When LiMn2Cr3O8 (#160) is calculated with r2SCAN+U shifted to the HSE06 gap, the n(0) is 2.18, the electronic contribution to the dielectric constant is 4.73, the real refractive index (589 nm) is 2.29, the long-wavelength refractive-index anisotropy is 0.073, the birefringence value (Δn) at λ = 589 nm is 0.101 and the direct absorption edge (α = 1 μm⁻¹) is 2.66 eV.

When V4CSe5 (#12) is calculated with DFT-r2SCAN, the shear modulus μ is 32.8 GPa, the tensile modulus is 75.0 GPa, the Poisson's ratio σ is 0.14, the mass per unit volume is 5.66 g/cc, the incompressibility K is 24.1 GPa and the A_U is 2.3.

We ran DFT-r2SCAN on Hf4FeRu3 (#47) and found that its d ln M/d ln V is 3.31 and its incompressibility K is 196 GPa.

When CsScInCl6 (#149) is calculated with DFT-HSE06, the magnitude of the largest In magnetic moment within atomic spheres is 0.32 Bohr magnetons.

We ran r2SCAN+rVV10 on C8H7EuO9S (#2) and found that its depth of the other spin channel's band edge below the valence band maximum is 0.09 eV and its fully spin-polarised energy range at the bottom of the conduction band is 3.16 eV.

We ran r2SCAN+U on CsFe3(SeO3)2F6 (P-3m1) and found that its site-projected magnetic moment of O is 0.12 Bohr magnetons.

We ran DFT-r2SCAN on La5Ga2Sn2 (#64) and found that its nearest-neighbour spacing d(Ga–Ga) is 2.65 angstrom, its first-neighbor distance r(La–Sn) is 3.27 angstrom and its first-neighbor distance r(La–Ga) is 3.32 angstrom.

When C7H14ClNO6 (#2) is calculated with r2SCAN+rVV10, the Pugh ratio (K/G) is 2.48, the longitudinal speed of sound is 3.72 km s⁻¹, the transverse sound velocity is 1.91 km s⁻¹, the average speed of sound is 2.13 km s⁻¹, the Debye temperature (Θ_D) is 306 K and the lower limit of lattice thermal conductivity is 0.97 W m⁻¹ K⁻¹.